DFT results

compound	space group	method	mean electron mass [electron masses]
TiMg14CaO16	P4/mmm, tetragonal	r2SCAN+U	0.37
CaMgGe2S6	C2/c	r²SCAN	0.56
MnRb2I2Cl4	I4/mmm, tetragonal	r2SCAN+U+rVV10	0.40
Ba7Hf(BO3)6	R-3	r²SCAN	0.77
BiCa2TlCl8	P2/m, monoclinic	r2SCAN+rVV10	1.10
KH3P2O6	P21/c, monoclinic	r²SCAN	2.30
vanadium(IV) selenide	Cmce, orthorhombic	r2SCAN+rVV10	1.30
Sn2NpLiBr8	P2/m, monoclinic	r2SCAN+rVV10	33.00
VSrCsO4	P21/m, monoclinic	r²SCAN	4.40
Li4Ni3FeP4O16	Pm, monoclinic	r2SCAN+U	8.90
(NH4)2Mn3(P2O7)2·2H2O	P21/c, monoclinic	r2SCAN+U+rVV10	0.49
PdMg2O4	Imma, orthorhombic	r²SCAN	0.86
TaScSr2O6	C2/m, monoclinic	r²SCAN	0.71
C14H15AlBCl4NO2	P-1, triclinic	r2SCAN+rVV10	16.00
Zn2Ba2AsPO	Cm, monoclinic	r²SCAN	0.33
K2NdP2S7	P21/c	r2SCAN+rVV10	1.30
MgSb2Te4	C2/m, monoclinic	r2SCAN+rVV10	0.17
YNa3I6	C2, monoclinic	r2SCAN+rVV10	1.60
Ag3MoO3F3	R3	r²SCAN	1.10
HfLiCsF6	P-31c, trigonal	r²SCAN	0.61
ordered Sr0.5Ca0.5S	P4/nmm, tetragonal	r2SCAN+rVV10	0.42
FrTl4Br5	Immm	r2SCAN+rVV10	0.49
MgBr2·2H2O	C2/m, monoclinic	r2SCAN+rVV10	0.35
Ag3KO2	Ibam, orthorhombic	r²SCAN	1.10